formula & symmetry & theory & calculated bandgap [eV] \\
\hline
orthorhombic Mg$_3$RuO$_5$ & Pmn2$_1$, orthorhombic & r2SCAN meta-GGA & 0.00 \\
monoclinic RbLu(SO$_4$)$_2$ & P2/c, monoclinic & HSE06 hybrid DFT & 7.97 \\
rhombohedral BeCN$_2$ & R-3m, rhombohedral & HSE06 hybrid DFT & 3.66 \\
monoclinic K$_2$Nb$_3$Br$_9$ & C2/m, monoclinic & HSEsol & 1.58 \\
orthorhombic PdSiS$_3$ & Pbam, orthorhombic & HSE06 hybrid DFT & 2.39 \\
tetragonal PdTiO$_4$ & I4$_1$md, tetragonal & r2SCANh & 1.77 \\
MgHg3O4 & P-1 & r2SCAN+rVV10 & 1.13 \\
HfNi3 & Pm-3m & r2SCAN meta-GGA & 0.00 \\